| Formula | Symmetry | Method | Real relative permittivity (n² − k²) at 633 nm | Imaginary relative permittivity (2nk) at 633 nm |
|---|---|---|---|---|
| La2InSe | Cmcm | r2SCAN+rVV10 | -0.05 | 11 |